Calculated properties

Formula	Case	Method	Remark	Result
isolated slab with 8 metal-atom layers built from bulk ferroelectric Pca21 ZrO₂ in the (101) orientation	P along c, 1 F⁻ added to the P+ surface and 1 H⁺ to the P− surface per 37 Å²	r²SCAN on r²SCAN+rVV10 geometries	not checked against measurements; the bare film is only metastable	energy change from the bare film (per pair of charges put on the faces, taking up HF, negative if favorable) -3.769 eV
isolated slab with 6 metal-atom layers built from bulk ferroelectric Pca21 Hf₀.₅Zr₀.₅O₂ in the (001) orientation	polar axis along c, alternating Hf/Zr layers, substitution of 2 Cl for one O, 1 per face per 26 Å² cell, face polarity labels taken from the as-cut slab	r²SCAN+rVV10	not checked against measurements; the film left that phase as it relaxed, and what it became depends on the search; rough, as the bare film leaves this phase	energy change from the bare film (per O replaced by 2 Cl, taking up HCl and giving off H2O, negative if favorable) -0.953 eV
isolated slab with 5 metal-atom layers built from bulk P42/nmc HfO₂ in the (101) orientation	reference cell for hkl: 3.6 × 3.6 × 5.2 Å, adsorbate loading per face: 3 HCl per 45 Å²	one-shot HSE06 on r²SCAN+rVV10 orbitals and geometries	not checked against measurements; the bare film is only metastable; it may have no barrier to the lower form; only metastable	energy change from the bare film (per HCl taken up, negative if favorable) -1.103 eV
wurtzite AlN (0001) slab model (space group P63mc, 6 cation layers, no substrate)	2×2 slab, positive and negative faces covered with NH₂⁻ and H⁺, respectively, at 4 per 33 Å² each	PBEsol on r²SCAN+rVV10 geometries	not checked against measurements; unsure, as the film's gap is nearly or fully closed in r2SCAN+rVV10; includes the effect of the field from its faces' net charge; the bare film is only metastable	energy change from the bare film (per pair of charges put on the faces, taking up NH3, negative if favorable) -2.872 eV